| compound | system | functional | remark | result |
|---|---|---|---|---|
| α-cristobalite SiO2(101) with 4.9 single silanols per nm² | O atom (bonded to O and Si of the surface) of reacted atomic O (turned into HO2 (with OH from the slab, on Si)), coverage 0.61 per nm² | r²SCAN on r²SCAN+rVV10 geometries | other products may be lower; less sure, as electrons probably drifted into a level that the hole pulls down | net Bader charge of the core-ionized oxygen atom, core-hole charge included -0.41 e; adsorbate Bader electron gain in the core-hole state (overstates charge transfer) 0.60 |
| monoclinic O2Zr | fluorine-silicon pair (F_i–Si_Zr), charge -1, atom: O with 1 Si at 1.60 Å and 2 Zr at 2.14 to 2.23 Å, 1.6 Å from the defect | r2SCAN | - | O Bader charge q (ground state) -1.52 e; change in O Bader charge relative to the perfect crystal -0.22 e |
| monoclinic HfO2(001) after amination, with bridge-bonded NH2 at 3.8 nm⁻² and bridge-bonded OH at 3.8 nm⁻² | surface O atom (bonded to 2 Hf; accepting an H bond from O; 0.4 Å below the surface's top heavy atom; one of 4 alike) | r²SCAN on r²SCAN+rVV10 geometries | the surface is metastable, as it has a lower form | ground-state QTAIM charge of O -1.25 e; net Bader charge of the core-ionized oxygen atom, core-hole charge included -0.76 e |
| fluorinated α-Al2O3(0001) surface with 15.3 bridging F atoms per nm² | O atom (bonded to F and 2 Al of the surface) of reacted atomic O (turned into FO (with F from the slab, on Al)), coverage 0.73 per nm² | r²SCAN on r²SCAN+rVV10 geometries | other products may be lower; less sure, as electrons probably drifted into a level that the hole pulls down | net Bader charge of the core-ionized oxygen atom, core-hole charge included -0.36 e; adsorbate Bader electron gain in the core-hole state (overstates charge transfer) 0.67 |